Q: What does r2SCAN-D4//ωB97X-D3(BJ) give for the gas-phase dissociative ionization e⁻ + SnCl4(NMe3) → SnCl4 + NMe3⁺ + 2 e⁻ (remark: not checked against measurements)?
A: The thermochemical threshold energy at 0 K is 8.26 eV.